Task: estimate the DFT-r2SCAN result for a (011̄)-oriented surface of Bi₆Ti₄O₁₇ (space group P1).
Answer: surface energy 0.89 J/m²

Q: What does DFT-r2SCAN give for LaAl3C3 (space group P63mc)?
A: The density is 4.49 g/cm³, the energy above competing phases is 44 meV/atom and the cohesive energy is 5.63 eV/atom.

Task: estimate the DFT-r2SCAN result for a (110)-oriented surface of AgMg₂GaS₄ (space group I4̄2m).
Answer: surface energy 0.59 J/m²

Task: estimate the DFT-r2SCAN result for Ti₂₅Pd₂₇Sn₂₆ (space group R3).
Answer: formation energy -0.59 eV per atom

Q: What does r2SCAN+rVV10 give for Cu₁₆Cd₈Sn₇MoTe₂₄Se₈ (space group Cm)?
A: The bulk modulus is 55 GPa.

Q: What does DFT-r2SCAN give for TlSc₈Se₃S₉ (space group P3̄m1)?
A: The shear modulus is 18 GPa and the Young's modulus is 45 GPa.

Task: estimate the the study of a magnetic slab (r2SCAN) result for CuMnS₂ (space group C2/m).
Answer: rise of the most magnetic element's moment at the face -0.20 μB

Task: estimate the DFT-r2SCAN result for Ba₂NiO₃ (space group Immm).
Answer: volume 16.5 Å³ per atom

Task: estimate the DFT-HSE06 result for BaCaCoN₂ (space group C2/m).
Answer: calculated least direct gap 1.62 eV

Task: estimate the DFT-PBEsol result for LiSm₂Ni₂ (space group P4/mbm).
Answer: bulk modulus 63 GPa

Q: What does DFT-r2SCAN give for the (20-21) surface of Ti2W (space group P-3m1)?
A: The work function is 3.51 eV.

Q: What does DFT-r2SCAN give for Ti5Nb4Pt6B18 (space group R-3m)?
A: The volume is 10.3 Å³ per atom.

Q: What does DFT-r2SCAN give for PaRu3 (space group Pm-3m)?
A: The density is 13.71 g/cm³, the energy above competing phases is -10 meV/atom, the cohesive energy is 6.69 eV/atom and the states at Fermi level is 1.01 per eV per atom.

Task: estimate the DFT-r2SCAN result for KCu3S2 (space group C2/m).
Answer: formation energy -0.57 eV per atom

Task: estimate the r2SCANh result for Bi3HfGeTa11O36 (space group P1).
Answer: volume 12.4 Å³ per atom

Task: estimate the DFT-r2SCAN result for CrPt₄Ga₂ (space group P2/m).
Answer: volume 14.8 Å³ per atom

Q: What does r2SCAN+rVV10, against HSE06's band edges give for the point defect Si_P in PbSnP₄N₈ (space group Pc)?
A: The dopant acceptor level above the valence-band top is 0.44 eV and the defect's deepest level, from the nearer band edge is 0.44 eV.

Q: What does DFT-HSE06 give for Bi₈O₁₃ (space group P1)?
A: The calculated band gap is 2.47 eV.

Q: What does DFT-HSE06 give for SrBi₂O₄ (space group C2/m)?
A: The calculated band gap is 3.71 eV.

Task: estimate the r2SCAN+U result for CuAl₃O₆ (space group R3̄).
Answer: formation energy -2.65 eV per atom

Task: estimate the r2SCAN+U result for YNi₂Ge₂ (space group I4/mmm).
Answer: volume 15.9 Å³ per atom

Q: What does DFT-r2SCAN give for HfTa₂Fe₂CuInSb₂ (space group Imm2)?
A: The net magnetic moment is 0.00 μB per atom.

Q: What does DFT-r2SCAN give for Be₄Nb₄N₇ (space group P6₃/m)?
A: The net magnetic moment is 0.00 μB per atom.

Task: estimate the DFT-HSE06 result for zinc tetrafluoroberyllate (space group Pnma).
Answer: calculated band gap 7.78 eV

Task: estimate the DFT-HSE06 result for Zn₂PdO₄ (space group P4₁22).
Answer: calculated band gap 2.89 eV

Task: estimate the RPBE result for Pd₅Cu₁₂As₆ (space group P31m) (remark: +0.71 eV on another face).
Answer: adsorption energy of O by RPBE 0.99 eV

Task: estimate the DD-r2SCANH with spin-orbit coupling result for BaLa₂AlO₄N (space group I4/mcm).
Answer: excess of the least direct gap over the band gap by DD-r2SCANH 0.06 eV

Q: What does DFT-r2SCAN give for Ba₂Sn₃O₈ (space group C2/m)?
A: The formation energy is -2.28 eV per atom.

Q: What does r2SCAN+rVV10 give for NaBa6Nb(BO3)6 (space group R-3)?
A: The density is 4.83 g/cm³, the energy above competing phases is 32 meV/atom and the cohesive energy is 6.43 eV/atom.

Q: What does DFT-r2SCAN give for the point defect Hᵢ in YAl₃O₆ (space group C2/c)?
A: The binding energy of one added H atom is -2.61 eV, the volume that one added H atom takes up is 3.2 Å³ and the change of the cell's net moment with one H atom added is 1 μB.

Task: estimate the DFT-r2SCAN result for Ni₄AuGa₃ (space group Cmmm).
Answer: density 10.66 g/cm³, energy above competing phases 53 meV/atom, cohesive energy 4.10 eV/atom and states at Fermi level 0.55 per eV per atom

Q: What does r2SCAN+rVV10 give for Ca₂(CN₂)F₂ (space group P3̄m1)?
A: The bulk modulus is 84 GPa.